Calculations on the CsLuS2(11-20) surface in No. 194 (3.9-Å-thick slab) with PBEsol+D3 yield an E_vac − E_VBM of 4.84 eV.

With PBE+D3, we obtain for a freestanding sheet of alpha-As2Se3 (N = 3 layers) an E_vac − E_VBM of 5.04 eV.

Calculations on the In2GaAlAs4(010) surface in No. 8 (6.2-Å-thick slab) with HSE06@PBE yield an E_vac − E_VBM of 5.39 eV.

With DFT (r2SCAN), we obtain for a film with its surfaces parallel to the (001) planes of HfO2 (ca. 10 Å thick, outermost oxygen exchanged for sulfur) an E_vac − E_VBM of 7.29 eV.